First-principles data

Formula, Symmetry, Theory, Result
Ca3Cu2Al7, No. 166, r²SCAN, spectral bandwidth of optical hyperbolicity 0.00 eV; CIELAB chroma C*_ab 1; CIE L* 82; CIELAB red–green component 0.00; b* value 1; lowest plasma energy ħω_p over all polarisations 3.54 eV
W2N, P63/mmc, HSE, calculated E_gap 0.00 eV
Zr6P2O, C2/m, r²SCAN, incompressibility 147 GPa
Pb2TiO(AsO4)2, No. 15, HSE, calculated lowest direct bandgap 3.73 eV; crystallographic density D_x 6.66 g/cc; energy above the lowest-energy combination of other phases 21 meV/atom
RbGdZnO3, No. 63, r²SCAN, magnetization M 0.00 μB per atom
Y2Ni3Si5, No. 72, r²SCAN, "Drude plasma frequency calculated with r2SCAN 3.37 eV; ρ(300 K) for 8 nm × 8 nm wire from r2SCAN 37.0 micro-ohm cm; electrical resistivity due to phonon scattering at 77 K, calculated with Ziman's formula and the r2SCAN functional 2.50 micro-ohm cm; Drude transport lifetime τ_tr at T = 300 K 18.6 fs; temperature coefficient of the phonon-limited resistivity at 300 K in r2SCAN 0.398 % per K; r2SCAN electrical resistivity anisotropy ratio (max/min) 1.85"
Cd4BeSe5, No. 82, "strained cells' levels (r2SCAN, without spin-orbit coupling)", valence-band deformation potential 1.5 eV
Li7Ti12NbO30, No. 146, r2SCANh, calculated lowest direct bandgap 4.11 eV; calculated E_gap with SO coupling 4.08 eV; crystallographic density D_x 3.85 g/cc; energy above the lowest-energy combination of other phases 28 meV/atom